DFT results

* BaSr2O3 (P-3m1): DFT (PBEsol) (remark: without LO-TO splitting) ω_max(Γ) 424 1/cm
* Sr2Ag (Pnnm, No. 58), at 4 gigapascals: r2SCAN meta-GGA (remark: without LO-TO splitting) ω_max(Γ) 157 1/cm
* Ba2PbF6 (Immm, No. 71): HSE06 hybrid DFT (remark: without LO-TO splitting) ω_max(Γ) 307 1/cm
* Sc2AsTe (P63/mmc, No. 194), under biaxial strain of -2% in the (0001) plane: DFT (PBEsol) (remark: without LO-TO splitting) ω_max(Γ) 275 1/cm
* W2Mo2S7Se (P3m1): HSE06+D3(BJ) (remark: without LO-TO splitting) ω_max(Γ) 502 1/cm
* TiPdZnIn (F-43m, No. 216): PET-OMat-S (machine-learned potential) (remark: without LO-TO splitting) ω_max(Γ) 183 1/cm
* Cs2KCo3Se6 (C2/m), +2.4% biaxial strain in the (100) plane, other dimensions held: r2SCAN meta-GGA (remark: without LO-TO splitting) ω_max(Γ) 260 1/cm
* germanium(IV) oxide (GeO2) (Ima2, No. 46), ε_[100] = -1%, uniaxial: DFT (PBEsol) (remark: without LO-TO splitting) ω_max(Γ) 965 1/cm [experimental value: unstrained GeO2 (rutile, P42/mnm): highest zone-centre phonon 870 cm⁻¹ (single crystal, B2g, Raman)]
* B4PAs2Sb (R3m, No. 160), biaxially strained by +1% in the (11-20) plane, cell otherwise fixed: DFT (PBEsol) (remark: without LO-TO splitting) ω_max(Γ) 759 1/cm
* Ba2Li (I4/mcm, No. 140), using the Ba2Zn cell parameters: r2SCAN meta-GGA (remark: without LO-TO splitting) ω_max(Γ) 247 1/cm
* indium monobismuthide (InBi) (P4/nmm, No. 129), under biaxial strain of +2.4% in the (001) plane: r2SCAN meta-GGA (remark: doubtful: it relaxed to a cell whose proportions differ from the given one's by over 8%; without LO-TO splitting) ω_max(Γ) 128 1/cm
* LaMn2Ga2 (I4/mmm): HSE06 hybrid DFT (remark: not the ground state; without LO-TO splitting) ω_max(Γ) 205 1/cm
* laitakarite (Bi4Se3): r2SCAN+D3(BJ) (remark: without LO-TO splitting) ω_max(Γ) 168 1/cm
* ZrSn5N8 (R-3m): DFT (PBEsol) (remark: without LO-TO splitting) ω_max(Γ) 731 1/cm
* bismuthyl fluoride (BiOF) (P63mc, No. 186): r2SCAN meta-GGA (remark: without LO-TO splitting) ω_max(Γ) 445 1/cm
* WAu2 (Immm): DFT (PBEsol) (remark: without LO-TO splitting) ω_max(Γ) 154 1/cm